Simulation summary

We ran HSE06+D3(BJ) on Pt₃Se₄Te₂ (Cm) (pressurized to 6 GPa) and found that its calculated VBM–CBM gap is 0.00 eV. When MnCo₂In (Fm3̄m) is calculated with hybrid DFT (HSE06), the calculated VBM–CBM gap is 0.00 eV. When NbCoNi (Cmcm) is calculated with DFT (LDA), the calculated VBM–CBM gap is 0.00 eV. We ran hybrid DFT (HSE06) on Ag₃AlS₄ (I4̄2m) and found that its calculated VBM–CBM gap is 0.00 eV. We ran hybrid DFT (HSE06) on TaPd (P4/nmm) and found that its calculated VBM–CBM gap is 0.00 eV. When C₆H₈Cl₄Hg₂N₂ (P1̄) is calculated with DFT (LDA), the calculated VBM–CBM gap is 2.44 eV. When Au₂Cu₇Sn₃ (P3m1) is calculated with vdW-DF-cx, the calculated VBM–CBM gap is 0.00 eV. We ran DFT (r2SCAN) on Ba₄BiO₆ (R3̄c) (-2.4% (101̄0) biaxial strain) and found that its calculated VBM–CBM gap is 0.00 eV. When Cs3KRb2S6 (Imm2) is calculated with hybrid DFT (HSE06), the calculated VBM–CBM gap is 2.85 eV. When Hf₄ZrS₈Te₂ (P3m1) is calculated with r²SCAN+rVV10, the calculated VBM–CBM gap is 0.00 eV. When NbCrPt₆ (P6̄m2) is calculated with hybrid DFT (HSE06), the calculated VBM–CBM gap is 0.00 eV. We ran hybrid DFT (HSE06) on Ta₂HfC (P6₃/mmc) (pressurized to 15 GPa) and found that its calculated VBM–CBM gap is 0.00 eV.